## KIrCl2F4 in C2/c
DFT-r2SCAN results
largest atomic magnetic moment: 0.81 μB
magnetic polarization J: 0.00 T
ferromagnetic stabilization energy relative to the lowest competing magnetic order: -9 meV per magnetic atom

## CuMnRhO4 in Imma
DFT-r2SCAN results
largest atomic magnetic moment: 2.76 μB
magnetic polarization J: 0.48 T
ferromagnetic stabilization energy relative to the lowest competing magnetic order: 6 meV per magnetic atom
lab value: CuMnRhO4 (spinel, Fd-3m): saturation moment per atom = 0.336 μB (4.2 K)

## NaMnPO4 in R-3
r2SCAN+U results
largest atomic magnetic moment: 4.21 μB
magnetic polarization J: 0.00 T
ferromagnetic stabilization energy relative to the lowest competing magnetic order: -79 meV per magnetic atom

## MnNbSbO6 in P42nm
r2SCAN+U results
largest atomic magnetic moment: 4.20 μB
magnetic polarization J: 0.00 T
ferromagnetic stabilization energy relative to the lowest competing magnetic order: -2.6 meV per magnetic atom